## the intermediate in the aqueous cleavage of the Si-C bond of Si(OH)3-CH2Si(OH)3 (a cluster model of SiC or SiCO) by F⁻, 3 further explicit waters, etchant at 1 mol/L, associative path; at this point: adduct
B3LYP-D4/C-PCM results
d(Si–C) for the bond to the leaving group: 1.885 Å
silicon–fluorine distance in the new bond: 1.790 Å
angle θ between the newly formed bond and the bond to the leaving group (LG): 91 °

## the transition state of the gas-phase protolysis SiH(CH3)3 + CH3CH2OH → SiH(CH3)2(OCH2CH3) + CH4, singlet path
ωB97X-D3(BJ) results
breaking Si–C bond length: 2.25 Å
Mayer bond order (MBO) of the Si–C bond being broken: 0.64
breaking H–O bond length: 1.10 Å
Mayer bond order (MBO) of the H–O bond being broken: 0.57
distance between the Si and O atoms of the bond being made: 1.87 Å
Mayer bond order of the developing silicon–oxygen bond: 0.63

## first transition state in the aqueous cleavage of the Si-C bond of SiF3-CH2F (a cluster model of a low-k film, as made or after a plasma) by acid hydrolysis with H3O⁺, 3 further explicit waters, etchant at 1 mol/L, associative path; at this point: Si-O forms and H transfer
B3LYP-D4/C-PCM results
d(Si–C) for the bond to the leaving group: 1.870 Å
unsigned wavenumber of the imaginary mode: 469 1/cm
internuclear distance of the nascent Si–O bond: 2.428 Å
forming bond–leaving group bond angle: 78 °

## third transition state in the aqueous cleavage of the Si-C bond of SiF3-CH2NH2 (a cluster model of a low-k film, as made or after a plasma) by F⁻, 3 further explicit waters, etchant at 1 mol/L, associative path; at this point: Si-C breaks and 3 H transfers
B3LYP-D4/C-PCM results
d(Si–C) for the bond to the leaving group: 2.905 Å
unsigned wavenumber of the imaginary mode: 260 1/cm

## exchange reaction SiH2I2(g) + Ga(CH3)3(g) → SiHI2CH3(g) + GaH(CH3)2(g)
ωB97X-D3(BJ) results
length of the newly formed Si–C bond in the first product: 1.85 Å
Mayer's bond order for the new silicon-carbon bond in the first-listed product: 1.16
q_Hirshfeld(Si) in product 1: 0.27 e
distance between the newly bonded Ga and H atoms in the second product: 1.58 Å
BO_Mayer(Ga–H) of the new bond in product 2: 0.94
Hirshfeld atomic charge of Ga in the second reaction product: 0.47 e

## TS for the homogeneous vapor-phase exchange of ligands that converts Al(CH3)2Cl and SiH(CH3)3 into AlH(CH3)Cl and Si(CH3)4, on the singlet potential energy surface
ωB97X-D3(BJ) results
distance between the Si and C atoms of the bond being made: 2.43 Å
Mayer bond order of the developing silicon–carbon bond: 0.39

## transition state in the aqueous cleavage of the Si-C bond of SiH-CH2 at a corner of the cage Si4(CH2)6, whose other corners bear H (a cluster model of SiC) by HF2⁻, 3 further explicit waters, etchant at 1 mol/L, direct path with no adduct; at this point: Si-F forms, Si-C breaks and H transfer
B3LYP-D4/C-PCM results
d(Si–C) for the bond to the leaving group: 2.545 Å
unsigned wavenumber of the imaginary mode: 698 1/cm
internuclear distance of the nascent Si–F bond: 1.780 Å
forming bond–leaving group bond angle: 170 °

## transition state of the gas-phase reaction CoCp2 + Si(OH)3(Si(OH)3) → Co(Si(OH)3)Cp + Si(OH)3(cyclo[CHCHCHCHCH]), quartet path; second reactant: a molecular model of an oxygen vacancy, which is an Si-Si bond; surface modeled: silica
ωB97X-D3(BJ) results
remark: another of the model's groups binds in the highest saddle, which may lie too low
distance between the Si and C atoms of the bond being made: 2.07 Å
Mayer bond order of the developing silicon–carbon bond: 0.67

## third transition state in the aqueous cleavage of the Si-C bond of SiF3-C2H5 (a cluster model of a low-k film, as made or after a plasma) by HF2⁻, 3 further explicit waters, etchant at 1 mol/L, associative path; at this point: Si-C breaks and H transfer
B3LYP-D4/C-PCM results
d(Si–C) for the bond to the leaving group: 2.195 Å
unsigned wavenumber of the imaginary mode: 1277 1/cm

## reactant complex of the gas-phase reaction RuCp2 + Si(OH)(OSiH3)3 → RuCp(OH) + Si(OSiH3)3(cyclo[CHCHCHCHCH]), singlet; second reactant: a molecular model of a lone silanol; surface modeled: silica
ωB97X-D3(BJ) results
d(Si–C) for the bond formed by the reaction: 3.73 Å
silicon-carbon bond order from Mayer analysis for the bond that the reaction forms: 0.00

## intermediate in the aqueous oxidation of the Si-C bond of Si(OSiH3)2(OH)-CH3 (a cluster model of a low-k organosilicate) by H2O2 with F⁻, 3 further explicit waters, etchant at 1 mol/L, its parts already together, multistep oxidation; at this point: adduct
B3LYP-D4/C-PCM results
d(Si–C) for the bond to the leaving group: 1.871 Å

## second transition state in the aqueous cleavage of the Si-C bond of Si(OSiH3)2(OH)-CH3 (a cluster model of a low-k organosilicate) by two HF, 3 further explicit waters, etchant at 1 mol/L, its parts already together, associative path; at this point: Si-C breaks and 2 H transfers
B3LYP-D4/C-PCM results
d(Si–C) for the bond to the leaving group: 2.060 Å
unsigned wavenumber of the imaginary mode: 1034 1/cm

## transition state in the aqueous cleavage of the Si-C bond of Si(OH)3-CH3 (a cluster model of a low-k organosilicate) by water, 2 further explicit waters, in pure water, direct path with no adduct; at this point: Si-O forms, Si-C breaks and 3 H transfers
B3LYP-D4/C-PCM results
d(Si–C) for the bond to the leaving group: 2.072 Å
unsigned wavenumber of the imaginary mode: 1313 1/cm
internuclear distance of the nascent Si–O bond: 1.762 Å
forming bond–leaving group bond angle: 88 °